Simulation summary

We ran r2SCAN+rVV10 on LiBiO2 [C2/c] and found that its mass density is 7.01 g/cm³, its energy above the lowest-energy combination of other phases is 66 meV/atom and its cohesive energy is 4.04 eV per atom. We ran r²SCAN on HfO2: monoclinic HfO2 with 2 Al and 2 H added, and 2 Hf and 1 O removed, in charge state +2, structure ff20cb and found that its energy relative to the starting structure is -1.02 eV. When orthorhombic CoRuP [No. 62] is calculated with PBEsol, the net magnetic moment μ is 0.00 μ_B/atom. We ran DD-r2SCANH with spin-orbit coupling on trigonal CaCu2S2 [No. 164] and found that its bandgap difference (lowest direct − fundamental, DD-r2SCANH) is 0.00 eV. When Re3Pd2 [P-3m1] is calculated with BEEF-vdW, the mass density is 16.84 g/cm³ and the total DOS at the Fermi energy is 0.86 per eV per atom. We ran r²SCAN on cubic thulium dihydride (remark: 4f moments left out) and found that its net magnetic moment μ is 0.00 μ_B/atom. We ran r2SCAN+rVV10 on a monoclinic CoSbSe(001) slab [No. 14] (NM calculation) and found that its surface energy per unit area is 0.95 J m⁻². We ran r²SCAN on parascandolaite (potassium magnesium fluoride) and found that its mass density is 3.19 g/cm³, its energy above the lowest-energy combination of other phases is -24 meV/atom and its cohesive energy is 4.61 eV per atom. Experiment gives KMgF3 (Pm-3m) a density of 3.2 g/cm³. We ran r²SCAN on cubic Ba2BiInO6 [No. 225] and found that its mass density is 7.60 g/cm³, its energy above the lowest-energy combination of other phases is -28 meV/atom and its cohesive energy is 4.69 eV per atom. When tetragonal Lu5ScGa10O24 [No. 98] is calculated with r²SCAN, the average volume per atom is 11.2 Å3/atom. When the HfN-gated HfO2/SiO2 bilayer (1.8 nm/0.7 nm) containing 1 cap-plane Zr along with 3 O-plane and 4 contact-plane vacancies is calculated with VASP (PBE), the threshold voltage Vth is -0.147 V, the log₁₀ of the gate dielectric leakage is -2.00 A/cm², the channel charge density is 13.6 10¹²/cm² and the metal gate EWF is 4.06 eV. We ran r2SCAN+rVV10 on beta-lead dioxide and found that its net magnetic moment μ is 0.00 μ_B/atom.